With r²SCAN with HSE06 band edges, we obtain for Ni on Ti's site in tetragonal SrTiO3 (I4/mcm) (remark: further charges may be stable; By its imaginary polar vibration the perfect crystal would distort at 0 K, and these numbers are for the undistorted form) a unpaired electrons (charge 0) of 0.00 and a unpaired electrons (charge -2) of 2.
With r²SCAN+rVV10 with HSE06 band edges, we obtain for a Ta atom occupying a Mo lattice site (Ta_Mo) in Cu2MoS4 (P-42m, #111) a unpaired electrons (charge 0) of 1 and a unpaired electrons (charge -1) of 0.00.
Calculations on a native Ti interstitial (Ti_i) in RbTi2Br9 (P2/c, #13) with r²SCAN+rVV10 with HSE06 band edges (remark: further charges may be stable) yield a unpaired electrons (charge +3) of 1, a unpaired electrons (charge +2) of 2, a unpaired electrons (charge +1) of 3 and a unpaired electrons (charge 0) of 4.
Calculations on a Ba atom occupying a K lattice site (Ba_K) in K2UO4 (I4/mmm, #139) with r²SCAN with HSE06 band edges yield a unpaired electrons (charge +1) of 0.00 and a unpaired electrons (charge 0) of 1.